First-principles data

r2SCAN+rVV10 predicts that the reaction PH3(g) → PH2* + H* (dissociative adsorption; PH2 goes to the Ga atom and H to the N atom) at two top atoms that face each other across a trough (bare Ga and bare N) on clean (10$\bar{1}$0) face of GaN (1.32 nm² surface cell) has a R(P-Ga) in the transition-state geometry, new bond of 2.42 Å, a R(H-N) in the transition-state geometry, new bond of 1.69 Å, a TS bond length of the P–H bond that is cleaved of 1.50 Å and a lower bound on the imaginary frequency of the transition state of 407 cm⁻¹.